Simulation summary

Within r²SCAN+U, BiMn₂OsO₈ (Cmmm, no. 65) is found to have a heat of formation of -1.51 eV/atom. ScRhSi₃ (Cmmm, no. 65) was studied in DFT-r2SCAN, where its heat of formation equals -0.68 eV/atom. Within DFT-r2SCAN, V₂FeRuAs₂ (Pm, no. 6) is found to have a heat of formation of -0.41 eV/atom. Within DFT-r2SCAN, Sc3Cu2Zn7 (R-3m) is found to have a heat of formation of -0.32 eV/atom. Within DFT-r2SCAN, MgAg₇Zn₅ (Imm2, no. 44) is found to have a heat of formation of -0.05 eV/atom. Within DFT-r2SCAN, Bi3Ni18AsS16 (I4/mmm) is found to have a heat of formation of -0.42 eV/atom. Within DFT-r2SCAN, Ba₂TiPoO₆ (Fm3̄m, no. 225) is found to have a heat of formation of -2.66 eV/atom. Within DFT-r2SCAN, La7VO7Se5 (Cmcm) is found to have a heat of formation of -3.12 eV/atom. Y3CoAu (C2/m) was studied in DFT-r2SCAN, where its heat of formation equals -0.34 eV/atom. Within DFT-r2SCAN, NaCuCdS2 (P3m1) is found to have a heat of formation of -0.81 eV/atom. Zr₂AgN (Cmcm, no. 63) was studied in DFT-r2SCAN, where its heat of formation equals -1.05 eV/atom. Nb8Co2RhSb4 (I-42m) was studied in DFT-r2SCAN, where its heat of formation equals -0.31 eV/atom. Cu₅Au₂Zn (I4/mmm, no. 139) was studied in DFT-r2SCAN, where its heat of formation equals -0.05 eV/atom. Rb2Tl4O7 (P-31m) was studied in DFT-r2SCAN, where its heat of formation equals -0.97 eV/atom. Sc₂ZrAlN (P4/mmm, no. 123) was studied in DFT-r2SCAN, where its heat of formation equals -1.13 eV/atom. Within r²SCAN+rVV10, Cu2GeTe3 (Cc) is found to have a heat of formation of -0.10 eV/atom. In experiments on Cu2GeTe3 (phase not stated), the formation enthalpy is -92 kJ/mol (298 K, EMF). Within r²SCAN+rVV10, NaMgNpBr₆ (P3̄1c, no. 163) is found to have a heat of formation of -1.78 eV/atom. Pu₂Ir₃Al (R3̄m, no. 166) was studied in DFT-r2SCAN, where its heat of formation equals -0.86 eV/atom. Sc₄SiCSb (Cmcm, no. 63) was studied in DFT-r2SCAN, where its heat of formation equals -0.87 eV/atom. Within r²SCAN+U, ScCrAsO6 (P42nm) is found to have a heat of formation of -2.27 eV/atom. Within r²SCAN+rVV10, Rb₂Sb₄S₇ (P1̄, no. 2) is found to have a heat of formation of -0.66 eV/atom. Within DFT-r2SCAN, Y₆CuAu₅ (Cmmm, no. 65) is found to have a heat of formation of -0.80 eV/atom. Within DFT-r2SCAN, W2Fe3Al2 (R3m) is found to have a heat of formation of 0.03 eV/atom. LaMgAuAl₂ (Imm2, no. 44) was studied in DFT-r2SCAN, where its heat of formation equals -0.61 eV/atom. Within r²SCAN+rVV10, RbSrBiBr₆ (P3̄1c, no. 163) is found to have a heat of formation of -1.60 eV/atom. Fe₅Co₆Zn (Immm, no. 71) was studied in DFT-r2SCAN, where its heat of formation equals -0.18 eV/atom. Within DFT-r2SCAN, Sr(BF₄)F (C2/c, no. 15) is found to have a heat of formation of -3.54 eV/atom. Within DFT-r2SCAN, LiBaRh2As2 (P-3m1) is found to have a heat of formation of -0.88 eV/atom. Within DFT-r2SCAN, Ca₂Zn₃Ga₄Sn (P4̄m2, no. 115) is found to have a heat of formation of -0.37 eV/atom. Within DFT-r2SCAN, Zr₂Ru₆B (Fm3̄m, no. 225) is found to have a heat of formation of -0.39 eV/atom. Within r²SCAN+rVV10, TaSe₅ (Cmcm, no. 63) is found to have a heat of formation of -0.43 eV/atom. Within r²SCAN+rVV10, C₅H₆N₄O (P2₁/c, no. 14) is found to have a heat of formation of -0.08 eV/atom.